crystal & space group & theory & energy of mixing ΔE_mix (reference states: Zr₂Si₂TeSe and Zr₂Ge₂TeSe, both in space group P4mm) [meV/atom] \\
\hline
GeSe₂Si₃Te₂Zr₄ & Fmm2 & HSE & 2.509 \\